Crystal  System  Functional  Remark  Result
amorphous InGaZnO4 of low density (4.75 g/cm³)  Ga atom (bonded to 4 O; 2.94 Å from the defect) at an O vacancy (charge 0; the missing O was bonded to 1 In, 2 Ga and 1 Zn; nearest metals Ga at 1.6 Å, In at 2.1 Å, Ga at 2.2 Å, Zn at 2.5 Å and Ga at 2.9 Å)  LAK on r2SCAN geometries  such values missed their lab check; a learned potential made the glass  quadrupole coupling C_Q of ⁷¹Ga -15.2 MHz
amorphous Ga2O3  Ga atom (bonded to 4 O; to 5 O without the defect; 2.35 Å from the defect) at an O vacancy holding two H (charge +2; as one H on metal and a hydroxyl; the missing O was bonded to 4 Ga; nearest metals Ga at 1.8 Å, Ga at 2.1 Å, Ga at 2.2 Å, Ga at 2.4 Å and Ga at 3.3 Å)  r²SCAN  such values missed their lab check; a learned potential made the glass  quadrupole coupling C_Q of ⁷¹Ga -23.3 MHz; field-gradient asymmetry η 0.72